Computed values

We ran HSEsol on Fe₅Co₆Ga [Cmmm] and found that its volume is 11 Å³ per atom.